[WC] VAu5 (P4/mmm) (remark: not the ground state; doubtful): density of electronic states g(E) within roughly 0.2 eV on either side of the Fermi level = 0.666 states/eV per atom